Calculated properties

a search for surface states (r2SCAN) gives BaGeSiO₅ (space group P2₁/c) a theoretical band gap narrowing due to occupied surface states of 0.13 eV. DFT-HSE06 gives AgSbTeO₆ (space group P312) a theoretical band gap of 1.9 eV.